Computed values

ErFe4Al8 (space group I4/mmm, no. 139), (101) slab, outermost layer Al, subsurface Al and Fe2Al2 by r2SCAN => work function 4.22 eV
Y2Co17 (space group R-3m, no. 166), (11-20) slab, outermost layer a half-occupied layer of Co, subsurface Co by r2SCAN => work function 4.79 eV